Simulation summary

crystal & symmetry & theory & magnetization M [μ_B/atom] \\
\hline
GeTe & P2$_1$3, cubic & DFT (r2SCAN) & 0.0 \\
PdPtBi2Sb2 & P21 & DFT (r2SCAN) & 0.0 \\
InSn2Te2I & Cmcm & r²SCAN+rVV10 & 0.0 \\
LiLuHf$_4$Zr$_{15}$O$_{39}$ & P1, triclinic & DFT (r2SCAN) & 0.0 \\